Computed values

- HfZrO₄ (#2), palladium at an interstitial site (Pdᵢ), ordered phase of the alloy: HSE (remark: a lower state may be missing; a charge may not be stable; this method missed its lab check) max. stable charge state q 3 e
- zincblende GaSb (#216), rhodium at the gallium position (Rh_Ga): DD-RSH-CAM (remark: a lower state may be missing) max. stable charge state q 0.00 e
- wurtzite CdS, gold at an interstitial site (Auᵢ): DD-RSH-CAM (remark: a lower state may be missing; this method missed its lab check) max. stable charge state q 1 e, minimum stable charge q_min 0.00 e
- cristobalite-like GeSe2 (I-42d), Nb on Ge's site: HSE (remark: this method missed its lab check) max. stable charge state q 1 e, minimum stable charge q_min -2 e
- molybdenite (MoS₂) (#194), copper at the molybdenum position (Cu_Mo): DD-RSH-CAM (remark: this method missed its lab check) max. stable charge state q 0.00 e, minimum stable charge q_min -2 e
- Ga₇AlAs₈ (#216), lithium at the gallium position (Li_Ga), ordered alloy, 24g Wyckoff site, 4-fold As coordination, average bond length 2.46 Å: HSE (remark: a further charge may be stable) max. stable charge state q 0.00 e, minimum stable charge q_min -2 e
- paraguanajuatite (Bi₂Se₃), manganese at the bismuth position (Mn_Bi): DD-RSH-CAM (remark: a further charge may be stable; this method missed its lab check) max. stable charge state q 0.00 e, minimum stable charge q_min -1 e
- ZnTe (#216), niobium at the zinc position (Nb_Zn): HSE (remark: a further charge may be stable) max. stable charge state q 1 e